First-principles data

MoPt2Si3 [Pmc2_1], neutral interstitial Si (Si_{i}), 24-atom supercell, elemental reference states | GGA-PBE (remark: doubtful: it includes the strain energy of another functional's geometry) | formation enthalpy 4.03 eV